{"formula": "Na3Sc3MoO8", "sg": "C2/m", "xc": "r2SCAN+U", "effective mass of electrons along the crystallographic b axis [m0]": 1.2, "electron effective mass me* along the c direction [m0]": 6.0}
{"formula": "CuSnSbSe3", "sg": "P2_1/m", "xc": "r2SCAN+rVV10", "me* at 20° from a [m0]": 0.15, "effective mass of electrons along the crystallographic b axis [m0]": 0.31, "electron effective mass at 20° from the normal to the ab plane [m0]": 0.58}
{"formula": "Cs3WF8", "sg": "I-42m", "xc": "r2SCAN+U", "electron effective mass in the ab plane [m0]": 4.0, "electron effective mass me* along the c direction [m0]": 2.8}
{"formula": "C15H20BrNO3", "sg": "P2_1", "xc": "r2SCAN+rVV10", "effective mass of electrons along the crystallographic b axis [m0]": 4.0, "conduction-band effective mass 10° off the bc-plane normal [m0]": 17}
{"formula": "K3CeY2Se6", "sg": "C2/m", "xc": "r2SCAN+rVV10", "effective electron mass at 7° to the c direction [m0]": 1.4, "me* perpendicular to that axis [m0]": 1.3}
{"formula": "Rb2ThMo3O12", "sg": "C2/c", "xc": "r²SCAN", "electron effective mass me* along the c direction [m0]": 2.4}
{"formula": "RbUO3Cl", "sg": "P2_1/m", "xc": "r²SCAN", "effective mass of electrons along the crystallographic b axis [m0]": 7.8}
{"formula": "BiMg2InO6", "sg": "R3", "xc": "r²SCAN", "electron effective mass in the ab plane [m0]": 0.37, "electron effective mass me* along the c direction [m0]": 0.38}